We ran ωB97M-V//ωB97X-D3(BJ) on gaseous PtCl2(cod) (name: dichloro(1,5-cyclooctadiene)platinum) and found that its C 2p contribution to the orbital occupied by the extra electron at the optimized anion geometry is 41 %, its Pt 5d contribution to the orbital occupied by the extra electron at the optimized anion geometry is 34 %, its Cl 3p contribution to the orbital occupied by the extra electron at the optimized anion geometry is 15 %, its weight of the relaxed anion's excess-electron orbital outside the span of the occupied free-atom shells is 4 % and its RMS radius of the excess-electron orbital in the relaxed anion is 2.2 angstrom.